According to LAK ΔSCF on r2SCAN geometries, an O atom (neighbours Ga at 1.85 Å (which has 4 O), In at 2.06 Å (4 O), In at 2.10 Å (4 O); 2.82 Å from the defect) at an O vacancy holding one H (charge -1; as H on metal; the missing O was bonded to 1 In and 2 Zn; nearest metals In at 1.7 Å, Zn at 1.8 Å, Zn at 1.9 Å, Zn at 2.5 Å and Zn at 3.2 Å) in a-InGaZnO4 at a low density of 5.24 g/cm³ (remark: not checked against measurements; a learned potential made the glass; metals trap two of the electrons, and in HSE06 such forms are almost never as stable as charge +1; without the cell's charged background, about 0.2 eV higher per unit of positive charge) has a core-level O 1s binding-energy shift (relative to its element's mean in the defect-free film) of 0.27 eV.